Simulation summary

Formula & Space group & Theory & Result \\
\hline
Ca2PdAuP2 & #187 & r²SCAN & average Bader volume per Ca atom 13.5 Å3; average Bader volume per Pd atom 22.7 Å3; average Bader volume per Au atom 25.4 Å3; average Bader volume per P atom 23.6 Å3 \\
HgV2(P2O7)2 & #2 & r2SCAN+U & average Bader volume per Hg atom 22.4 Å3; average Bader volume per V atom 7.9 Å3; average Bader volume per P atom 2.8 Å3; average Bader volume per O atom 15.1 Å3 \\
Sc3RuZn2 & #65 & r²SCAN & average Bader volume per Sc atom 11.4 Å3; average Bader volume per Ru atom 26.6 Å3; average Bader volume per Zn atom 22.8 Å3 \\
KHf(CO3)(PO4) & P21 & r²SCAN & average Bader volume per K atom 22.0 Å3; average Bader volume per Hf atom 10.2 Å3; average Bader volume per C atom 3.4 Å3; average Bader volume per P atom 2.7 Å3; average Bader volume per O atom 17.3 Å3 \\
Y5As4S & #87 & r²SCAN & average Bader volume per Y atom 15.5 Å3; average Bader volume per As atom 33.3 Å3; average Bader volume per S atom 29.2 Å3 \\
HfZrTiNiPd3As4 & #6 & r²SCAN & average Bader volume per Hf atom 13.8 Å3; average Bader volume per Zr atom 13.6 Å3; average Bader volume per Ti atom 10.5 Å3; average Bader volume per Ni atom 13.3 Å3; average Bader volume per Pd atom 18.1 Å3; average Bader volume per As atom 20.5 Å3 \\
ScNi2Zn10 & #63 & r²SCAN & average Bader volume per Sc atom 12.0 Å3; average Bader volume per Ni atom 13.4 Å3; average Bader volume per Zn atom 14.3 Å3 \\
C13H10ClNO2 & #2 & r2SCAN+rVV10 & average Bader volume per C atom 9.9 Å3; average Bader volume per H atom 5.5 Å3; average Bader volume per O atom 17.2 Å3; average Bader volume per N atom 14.0 Å3; average Bader volume per Cl atom 30.4 Å3 \\
C19H12F5NO2S & #2 & r2SCAN+rVV10 & average Bader volume per C atom 9.9 Å3; average Bader volume per H atom 6.2 Å3; average Bader volume per O atom 18.0 Å3; average Bader volume per N atom 13.8 Å3; average Bader volume per S atom 5.7 Å3; average Bader volume per F atom 15.5 Å3 \\
MnZn4 & C2/m & r²SCAN & average Bader volume per Mn atom 13.2 Å3; average Bader volume per Zn atom 14.3 Å3 \\
C8H10N2O7S & #2 & r2SCAN+rVV10 & average Bader volume per C atom 8.6 Å3; average Bader volume per H atom 3.3 Å3; average Bader volume per O atom 17.5 Å3; average Bader volume per N atom 16.2 Å3; average Bader volume per S atom 5.2 Å3 \\
Ti3IrGa2 & #15 & r²SCAN & average Bader volume per Ti atom 10.9 Å3; average Bader volume per Ir atom 23.1 Å3; average Bader volume per Ga atom 18.3 Å3 \\
AuTeSe4 & C2/m & r2SCAN+rVV10 & average Bader volume per Au atom 23.4 Å3; average Bader volume per Te atom 29.3 Å3; average Bader volume per Se atom 25.4 Å3 \\
Cu2InSeS2 & #9 & r²SCAN & average Bader volume per Cu atom 13.9 Å3; average Bader volume per In atom 19.3 Å3; average Bader volume per Se atom 28.9 Å3; average Bader volume per S atom 24.4 Å3 \\
Ti3Pd4Zn2 & #12 & r²SCAN & average Bader volume per Ti atom 10.7 Å3; average Bader volume per Pd atom 18.7 Å3; average Bader volume per Zn atom 13.4 Å3 \\
TaVIrPt & #47 & r²SCAN & average Bader volume per Ta atom 12.8 Å3; average Bader volume per V atom 9.7 Å3; average Bader volume per Ir atom 18.8 Å3; average Bader volume per Pt atom 18.8 Å3 \\